Sc2CoInC (space group P4/mmm)
functional: r²SCAN
total magnetic moment per atom: 0.0 μ_B/atom

Na3NpSb2Se6 (space group C2/m)
functional: r²SCAN+rVV10
total magnetic moment per atom: 0.0 μ_B/atom

MnPuF6 (space group Fm-3m)
functional: r²SCAN+U
total magnetic moment per atom: 1.1 μ_B/atom

FeGe2MgO6 (space group P2_1/c)
functional: r²SCAN+U
total magnetic moment per atom: 0.0 μ_B/atom

Br6Cs3V (space group R-3c)
functional: r²SCAN+U+rVV10
total magnetic moment per atom: 0.2 μ_B/atom

Pb3CuGe5O14 (space group C2/c)
functional: r²SCAN
total magnetic moment per atom: 0.0 μ_B/atom

Mg2NiPd9 (space group P4/mmm)
functional: r²SCAN
total magnetic moment per atom: 0.2 μ_B/atom

CrCsCuSe2Te (space group P2_1/m)
functional: r²SCAN+rVV10
total magnetic moment per atom: 0.5 μ_B/atom

La5B3O13 (space group P63/m)
functional: r²SCAN
total magnetic moment per atom: 0.1 μ_B/atom

FeH4N2O4P (space group Pccn)
functional: r²SCAN
total magnetic moment per atom: 0.0 μ_B/atom

BaIn2Sr8 (space group C2/m)
functional: r²SCAN
total magnetic moment per atom: 0.1 μ_B/atom

Mg2ZrSn (space group P4/mmm)
functional: r²SCAN
total magnetic moment per atom: 0.0 μ_B/atom

CoH4Yb (space group Cmcm)
functional: r²SCAN
total magnetic moment per atom: 0.2 μ_B/atom

C14 Laves phase NbFe2 (space group P63/mmc)
functional: r²SCAN
total magnetic moment per atom: 1.5 μ_B/atom

Cl8MnRb6 (space group Fm-3m)
functional: r²SCAN+U+rVV10
total magnetic moment per atom: 0.3 μ_B/atom

Ir2NiS4 (space group Fd-3m)
functional: r²SCAN
total magnetic moment per atom: 0.0 μ_B/atom